According to HSE06 hybrid DFT, orthorhombic cesium potassium rubidium telluride (Cs3KRb2Te6) (Imm2) has a computed Eg of 1.43 eV.
According to HSE12, monoclinic K4Sn4As2SbP (Cm) has a computed smallest direct gap of 1.065 eV.
At the PET-MAD-S 1.6 (machine-learned potential) level, triclinic C14H18Br2At2N2 (P-1) (remark: without LO-TO splitting) shows a highest Γ-point phonon frequency of 3179 cm-1.
According to HSE06+D3(BJ), triclinic C20H12N4NiS8 (P-1) (at 2 GPa) has a maximum atom-resolved spin moment of 0.240 μB.
According to r2SCAN meta-GGA, monoclinic lanthanum yttrium indium telluride (La2YIn3Te6) (C2/m) has a directional harmonic mean hole mass ⟨1/mh*⟩⁻¹ of 0.208 m_e, an arithmetic mean of the Voigt and Reuss shear moduli of 17.82 GPa, a polycrystalline Young's modulus (Hill) of 44.49 GPa, a Poisson's ratio from the Hill-averaged bulk and shear moduli of 0.248 and an aggregate compressional wave velocity VP of 3.076 km/s.
At the SCAN+rVV10 level, tetragonal Ti-Co-Cu compound Ti4CoCu (P4/mmm) (+0.5% biaxial strain in the (110) plane) shows a DOS within ~0.2 eV of EF of 0.591 states/eV per atom, a DOS spin polarization near EF of -0.13 % and a maximum atom-resolved spin moment of 1.146 μB.
At the SCAN level, Ga4TeSe3 (Cm) (+1.6% uniaxial strain along [010]) shows a computed Eg of 0.91 eV.
At the DFT (PBEsol) level, YRh2Zn3 (P6/mmm) shows a formation energy from the elements of -0.53 eV/atom.
At the rMS-RPBEl level, tetragonal Ta-Nb-Au-Ag compound TaNbAu8Ag2 (P4/mmm) shows a computed Eg of 0.00 eV.
At the HSE06 hybrid DFT level, tetragonal lanthanum rhodium indium silicide (La2RhIn4Si2) (I4/mmm) shows a DOS within ~0.2 eV of EF of 0.323 states/eV per atom.
According to r2SCAN meta-GGA, tetragonal Y-Fe-Sn compound YFe2Sn2 (I4/mmm) has a DOS within ~0.2 eV of EF of 0.401 states/eV per atom, a DOS spin polarization near EF of -44.96 % and a maximum atom-resolved spin moment of 2.916 μB.
At the r2SCAN meta-GGA level, monoclinic indium scandium oxide (InSc3O6) (Cm) shows a computed smallest direct gap of 4.297 eV.
At the r2SCAN meta-GGA level, Rb2UBr6 (Fm-3m) (+3% biaxial strain in the (001) plane) shows a net magnetization of 0.22 Bohr magnetons per atom.
According to HSE12, monoclinic CdSbS2Cl (C2/m) has a computed Eg of 2.60 eV.
According to r2SCAN meta-GGA, orthorhombic Sb2TeO6 (Cmce) (remark: doubtful: it relaxed to a cell whose proportions differ from the given one's by over 8%) has a strong optical absorption onset E_onset at 10 μm⁻¹ of 3.515 eV, a reflectivity R(λ = 589 nm) of 17.21 %, a real part of the complex refractive index at 589 nm of 2.413, an extinction coefficient at 589 nm of 0.093, a real part of the complex refractive index at 193 nm of 2.148 and an extinction coefficient at 193 nm of 1.288.
At the r2SCAN meta-GGA level, Co2Ir3Al4 (Pmmm) (spins parallel) shows a computed Eg of 0.00 eV.
According to DFT-LDA, CuCoGe (P-62m) has a DOS within ~0.2 eV of EF of 0.424 states/eV per atom.
According to DFT (PBEsol), orthorhombic strontium calcium bismuth oxide (SrCa4Bi2O2) (Pmm2) has a formation energy from the elements of -1.82 eV/atom.
At the PET-OMat-S (machine-learned potential) level, Co6HfGe4 (P-6m2) (remark: without LO-TO splitting) shows a highest Γ-point phonon frequency of 326 cm-1.
According to HSE06+D3(BJ), hexagonal tantalum tungsten platinum selenide (Ta2WPtSe8) (P-6m2) has a DOS within ~0.4 eV of EF of 0.380 states/eV per atom.
According to r2SCAN meta-GGA, hexagonal Fe-In-Sn compound Fe3InSn2 (P6/mmm) has a DOS within ~0.4 eV of EF of 0.418 states/eV per atom and a maximum atom-resolved spin moment of 2.381 μB.
According to r²SCAN+rVV10, monoclinic CdGeO2 (Cm) (remark: doubtful: the cells may differ in a second way, such as a distortion that only some of them made, so their differences needn't come from the stated change) has a volume of 13.6 Å³ per atom.
According to HSE06 hybrid DFT, tetragonal TlHBr2 (I4/mcm) has a bulk modulus K of 13 GPa.
According to MACE-MPA-0 (machine-learned potential), Ni2Ag6In (Immm) has a formation energy from the elements of 0.11 eV/atom.